Computed values

Q: What does GGA-PBEsol give for Mg at the Σ19 (116)[1-10] symmetric tilt grain boundary in bcc Mo (one solute atom per 0.61 nm²) (remark: the same calculation in r2SCAN missed its lab check)?
A: The E_seg,min (from a bulk Mo substitutional site, negative if bound) is -0.96 eV.

Task: estimate the r²SCAN result for Sn at the coincidence interface of Mo(110) with Ta-terminated WC-type TaN(0001) (one solute atom per 1.05 nm², matched at 15:14 surface cells, rotated by 0.4°, TaN strained by 1.4% and -0.7%) (remark: not checked against measurements; an idealized interface, with no sites tried inside the TaN).
Answer: E_seg,min (from a bulk Mo substitutional site, negative if bound) -0.46 eV